First-principles data

r²SCAN+SOC gives neutral V_Ta in Ta2Nb3Ru5 (P2/m, no. 10) (30-atom cell) an electronic density of states near the Fermi level (within about 0.4 eV) of 0.657 states/eV per atom.